DFT results

the reaction SiH2Cl2* → SiH2Cl* + Cl* on Si-terminated Mo3Si(110) precovered with 14.8 F per nm², 1.35 nm² cell by rev-vdW-DF2 (remark: the layer has a lower arrangement that the search missed; the surface itself rearranges; counts from the reactant's rearranged layer; the top may be too high, as its layer is in a higher form than the reactant's; may include a further rebuilding of the surface) -> dTS(Si-Cl), breaking bond 2.42 angstrom, abs(ν_imag) at the TS, rigid slab 232 1/cm, net QTAIM charge on the adsorbate in the transition state -0.07 e, ZPE correction to the forward barrier -0.03 eV